Compound	Symmetry	Case	Theory	Remark	Result
Ni₂PdIn₂	P3m1, no. 156	-	DFT-r2SCAN	-	formation energy -0.21 eV/atom
TiPdS₂	P6̄m2, no. 187	-	DFT-r2SCAN	-	density of states within about 0.2 eV of the Fermi level 0.874 states/eV per atom; mean Fermi velocity 2.273 10⁵ m/s; shear modulus (Hill average) 33.84 GPa; Young's modulus (Hill average) 90.93 GPa; elastic constant C11 122.0 GPa; elastic constant C12 50.92 GPa
Mg2Zn3S2Se3	Imm2	-	WC	-	formation energy -0.94 eV/atom
NOF	P2₁2₁2₁, no. 19	-	DSH	-	computed smallest direct gap 7.451 eV
SrCa2MoN4	Pmn21	-	DFT-r2SCAN	-	median energy of the optical transitions 6.088 eV
ordered Hf₀.₇₅Zr₀.₂₅Fe	P4/mmm, no. 123	-	MS-PBEl	-	density of states within about 0.2 eV of the Fermi level 0.178 states/eV per atom
Sr₂Ti₃O₈	C2/m, no. 12	-	MACE-MPA-0 (machine-learned potential)	without LO-TO splitting	highest zone-center phonon 633 cm-1
Nb₂Sn₃SSe₉	P3m1, no. 156	+4.5% biaxial strain in the (0001) plane	rev-vdW-DF2	-	volume 25.3 Å³/atom